First-principles data

[HSE06 hybrid DFT] Ti3Ir2NiInAl2 [Amm2], (010)-oriented surface, 12.5 Å thin film (remark: doubtful: it includes the strain energy of another functional's geometry): E_surf = 2.93 J m-2
[r2SCAN meta-GGA] Ca5Au4Ge [P4/mmm], (110)-oriented surface, 7.5 Å thin film: E_surf = 0.69 J m-2
[DFT (PBEsol)] FeNb2O6 [C2/m], (010)-oriented surface, 7.5 Å thin film: E_surf = 0.74 J m-2
[PET-MAD-S 1.6 (machine-learned potential)] Zr4IrPt [P4/mcc], (101)-oriented surface, 8.4 Å thin film: E_surf = 1.81 J m-2
[DFT (PBEsol)] Fe4PdNi7 [P-1], (001)-oriented surface, 18.4 Å thin film: E_surf = 2.50 J m-2
[DFT (PBEsol)] SnTe2 [P-3m1], (0001)-oriented surface, 11.4 Å thin film: E_surf = 0.19 J m-2
[HSE06 hybrid DFT] Cd2ZnSSe2 [P3m1], (11-20) surface, 6.2 Å film: E_surf = 0.36 J m-2
[PET-OMAD-S (machine-learned potential)] MgHg2Zn2Te5 [R3m], (11-20)-oriented surface, 6.7 Å thin film: E_surf = 0.25 J m-2
[DFT (PBEsol)] V4MoIr5 [P4/mmm], (101)-oriented surface, 5.4 Å thin film: E_surf = 3.21 J m-2
[r²SCAN+SOC] TiCo5 [Cmmm], (100) surface, 3.5 Å film (remark: doubtful): E_surf = 2.37 J m-2
[r²SCAN+SOC] SrGa2Al [Pnma], (001) surface, 17.2 Å film (remark: doubtful: it includes the strain energy of another functional's geometry): E_surf = 0.85 J m-2
[SOGGA] NaSrAs [F-43m], (110)-oriented surface, 15.1 Å thin film: E_surf = 0.57 J m-2
[r²SCAN+SOC] TiBi2 [Fddd], (100) surface, 5.7 Å film (remark: doubtful: it includes the strain energy of another functional's geometry): E_surf = 0.48 J m-2
[HSEsol+SOC] ScZrZn2 [P4/mmm], (110) surface, 6.9 Å film (remark: doubtful: it includes the strain energy of another functional's geometry): E_surf = 1.74 J m-2
[HSE06 hybrid DFT] Li4SrAs2 [R-3m], (11-20)-oriented surface, 6.6 Å thin film: E_surf = 0.86 J m-2
[DFT (PBEsol)] CoNi3 [Imm2], (100)-oriented surface, 7.3 Å thin film: E_surf = 2.79 J m-2
[vdW-DF-cx] FeB-type TiSi [Pnma], (110) surface, 7.9 Å film (remark: doubtful: it includes the strain energy of another functional's geometry): E_surf = 2.23 J m-2
[vdW-DF-cx] Sc2O [I41/amd], (110) surface, 10.8 Å film (remark: doubtful: it includes the strain energy of another functional's geometry): E_surf = 2.02 J m-2
[MACE-MPA-0 (machine-learned potential)] Sc2As [P4/nmm], (001)-oriented surface, 14.8 Å thin film: E_surf = 1.08 J m-2
[MACE-MPA-0 (machine-learned potential)] Y5Ru4Ni [P4/mmm], (101)-oriented surface, 6.6 Å thin film: E_surf = 1.64 J m-2
[AM05] ZrNbSb [I4/mmm], (001) surface, 22.3 Å film (remark: doubtful: it includes the strain energy of another functional's geometry): E_surf = 1.07 J m-2
[r²SCAN+SOC] Ti4InC2P [P-6m2], (11-20)-oriented surface, 4.7 Å thin film (remark: doubtful: it includes the strain energy of another functional's geometry): E_surf = 2.32 J m-2
[HSE06 hybrid DFT] Mg2ScCu [I4/mmm], (100)-oriented surface, 6.7 Å thin film (remark: doubtful: it includes the strain energy of another functional's geometry): E_surf = 1.07 J m-2
[HISS+SOC] Mg2Pb3S3Se2 [R3m], (11-20)-oriented surface, 8.1 Å thin film (remark: doubtful: it includes the strain energy of another functional's geometry): E_surf = 0.24 J m-2